(0001) face of β-Si₃N₄ bearing 6.0 NH₂ and 6.0 NH per 100 Å², reaction N-H* + Ti(C5Me5)(OMe)3 → N-Ti(C5Me5)(OMe)2* + MeOH (first ligand exchange), calculated in a cell of 1.50 square nanometers by r2SCAN+rVV10 => H-O distance at the transition state (a bond that the reaction forms) 1.10 Å, Ti-N distance at the transition state (a bond that the reaction forms) 2.17 Å, N-H distance at the transition state (a bond that the reaction breaks) 1.44 Å, Ti-O distance at the transition state (a bond that the reaction breaks) 2.24 Å, lower bound on the transition state's imaginary frequency 558 cm-1